We ran PBEsol ΔSCF on r²SCAN+rVV10 geometries on a C atom (bonded to H, 2 C and Ru; one of 10 alike) of intact adsorbed RuCp2 on clean amorphous Al2O3 surface (surface concentration Γ = 0.90 nm⁻²) (remark: not checked against measurements; one small patch, and a learned potential made the glass; a bond of the surface opens) and found that its core-level C 1s binding-energy shift (relative to C bonded to H, 2 C and Ru in gaseous RuCp2) is 1.65 eV. When a C atom (bonded to 3 H and N; one of 6 alike) of intact adsorbed ZrCp(NMe2)3 on bare Ir(111) (coverage 0.98 per nm²) is calculated with r²SCAN ΔSCF on r²SCAN+rVV10 geometries (remark: not checked against measurements; at best metastable, as a reacted form is lower), the C 1s XPS chemical shift vs. C bonded to 3 H and N in gas-phase CpZr[N(CH3)2]3 (adsorbate-free surface work function added) is 0.02 eV.